| Compound | Space group | Method | Remark | Relative energy E_rel (reference: P-3 structure) [meV/atom] |
|---|---|---|---|---|
| CuZrF6 | R-3 | SevenNet-0 (machine-learned potential) | doubtful: it includes the strain energy of another functional's geometry | -81.90 |